ωB97M-V/SMD//B3LYP-D4 run on first transition state in the aqueous cleavage of the Si-N bond of Si(CH3)(OH)2-NHSiH3 (a cluster model of SiCN) by two HF, 3 further explicit waters, etchant at 1 mol/L, its parts already together, associative path; at this point: Si-F forms finished: Si-N Wiberg bond order (bond to the leaving group) = 0.53, intrinsic atomic orbital charge on the central Si = 1.78 e, intrinsic atomic orbital charge on the leaving N = -0.95 e, Si-F Wiberg bond order (forming bond) = 0.15
HSE06 hybrid DFT run on wurtzite GaN in P6₃mc, defect pair of a F-for-N substitution and an As-for-N substitution, charge +1, spin 1/2, about C1 symmetry, nucleus: Ga with 4 N at 1.94 to 1.96 Å, 3.15 Å from the atom with the most spin (remark: this charge is never the stable one; the isotropic part lacks core polarization) finished: principal ⁶⁹Ga hyperfine value (smallest in size) = 41.6 MHz, principal ⁶⁹Ga hyperfine value (middle in size) = 42.2 MHz, principal ⁶⁹Ga hyperfine value (largest in size) = 51.2 MHz